Simulation summary

r2SCAN+rVV10 run on zinc-blende InAs, substitutional Fe on the In site (Fe_{In}) finished: shortest Fe–As separation, defect charge 0 = 2.43 Å, off-center distance of the Fe dopant, charge state 0 = 0.05 Å